Computed values

A two-dimensional crystal of ZrTiSe2Te2 was studied in HSE12, where its electron affinity equals 4.9 eV. Within r2SCAN+D3(BJ)+SOC, Hf2TiSiC4(11-20) surface [P3m1] (8.5 Å film) is found to have an electron affinity of 2.7 eV. Na3LiWO5(001) surface [P-1] (14.1 Å film) was studied in PBEsol, where its electron affinity equals 1.3 eV. A film with its surfaces parallel to the (110) planes of Cs2NaScH6 (about 9 Å thick, with Br for the outermost H) was studied in r2SCAN, where its electron affinity equals 3.5 eV. Within sX-LDA, a (010) film of Sr2Zn3O5 (about 8 Å thick (on the ordered crystal's own axes)) is found to have an electron affinity of 2.6 eV. Neutral V_Zr (site 2 of 2) in a sheet of HfZr2S3Se3 (27-atom cell) was studied in PBEsol (remark: doubtful), where its electron affinity equals 5.0 eV. Within r2SCAN, Li2BaGeO4(100) surface [I-42m] (8.1 Å film) is found to have an electron affinity of 2.7 eV. Within HSE06@PBE, Mg2Si(111) surface [Fm-3m] (14.6 Å film) is found to have an electron affinity of 2.6 eV. A sheet of Hf3TiS8 [R-3m] (3 layers) was studied in HSEsol+SOC, where its electron affinity equals 5.4 eV. Within PBEsol, the (11-20) surface of Li2HCl [R-3m] (11.6 Å film) is found to have an electron affinity of 1.8 eV. Within r2SCAN, CsGaCl3(010) surface [P-1] (19.9 Å film) is found to have an electron affinity of 1.8 eV. Within vdW-DF3-opt2, a neutral Pb-on-Sn antisite in a sheet of PbSnSe2 (36-atom cell) (remark: doubtful) is found to have an electron affinity of 5.3 eV. Within PBEsol, a sheet of SnZnSSe (remark: doubtful) is found to have an electron affinity of 3.9 eV. Within PBEsol, the (11-20) surface of RbKZn2P2 [P-3m1] (8.1 Å film) is found to have an electron affinity of 2.3 eV. Within PBEsol, the (11-20) surface of YAlCO [P63mc] (5.1 Å film) is found to have an electron affinity of 2.9 eV. Within MS-B86bl, SiSn(001) surface [P4_322] (4.5 Å film, hydrogen-capped) is found to have an electron affinity of 2.9 eV.